{"formula": "Co2AlRh3S8", "sg": "R-3m", "xc": "r²SCAN+rVV10", "B_0 [GPa]": 109}
{"formula": "Na2MgZrS4", "sg": "P2/m", "case": "gap: G0W0", "xc": "the Bethe-Salpeter equation (on r²SCAN's bands)", "lowest singlet exciton binding energy from the Bethe–Salpeter equation [eV]": 0.321, "energy of the first bright exciton relative to the lowest singlet [meV]": 0.000, "energy difference ΔE between the first non-dark singlet state and the lowest singlet state [meV]": 0.000, "total oscillator strength of the first bright excitonic transition [per nm³]": 0.31, "oscillator strength of the first bright exciton along its strongest polarization direction [per nm³]": 0.9}
{"formula": "La4Ga6O15", "sg": "Ima2", "xc": "DFT-r2SCAN", "formation enthalpy [eV atom⁻¹]": -2.78}
{"formula": "InAl3As4", "sg": "I-42m", "case": "temperature: 300", "xc": "Boltzmann equation in r²SCAN", "average lattice thermal conductivity at room temperature (r2SCAN) [W/(m K)]": 28.4, "worst-direction phonon thermal conductivity k_ph at room temperature (Boltzmann transport, r2SCAN) [W/(m K)]": 25.60, "lattice thermal conductivity anisotropy ratio κ_max/κ_min at room temperature (BTE, r2SCAN)": 1.16, "average relative linewidth ⟨Γ/ω⟩ at room temperature from the r2SCAN phonon Boltzmann equation [%]": 0.35, "proportion of κ_L due to wave-like phonon tunnelling at room temperature (Boltzmann equation, r2SCAN) [%]": 0.32}